r2SCAN+D3(BJ) predicts that AgSb2Br12 (P-1) (-1.2% biaxial strain in the (001) plane) has a longest Br–neighbour distance in the first coordination sphere of 2.718 Å and an out-of-plane strain ε⊥ for the (001) orientation of 1.231 %.

HSE06+D3 predicts that WSBr4 (P-1) has a longest Br–neighbour distance in the first coordination sphere of 2.462 Å.

HSE06+D3 predicts that monoclinic C₁₄H₁₀Br₂ (P2₁/c) (at 1 GPa) has a longest Br–neighbour distance in the first coordination sphere of 1.900 Å and a relative volume change of -7.527 %.

HSE06+D3 predicts that C11H8BrN3O (P-1) (at 2 GPa) has a longest Br–neighbour distance in the first coordination sphere of 1.877 Å and a relative volume change of -11.67 %.

r2SCAN+D3(BJ) predicts that C10H10Br4 (P21/c) (at 2 GPa) has a longest Br–neighbour distance in the first coordination sphere of 1.990 Å and a relative volume change of -10.17 %.

rVV10 gives triclinic C₅H₅BrNO₄Re (P1̄) a longest Br–neighbour distance in the first coordination sphere of 1.905 Å.

r2SCAN+D3(BJ) predicts that triclinic Au1 Br6 Se2 (P1̄) (at 2 GPa) (remark: doubtful) has a longest Br–neighbour distance in the first coordination sphere of 2.561 Å.

r2SCAN+D3(BJ) gives triclinic Br2 Cl4 Ir1 Li2 (P1̄) (+2% (001) biaxial strain) a longest Br–neighbour distance in the first coordination sphere of 2.767 Å and an out-of-plane strain ε⊥ for the (001) orientation of -1.134 %.

r2SCAN+rVV10 predicts that monoclinic gallium dibromide (C2/m) (at 6 GPa) has a longest Br–neighbour distance in the first coordination sphere of 2.419 Å and a relative volume change of -17.78 %.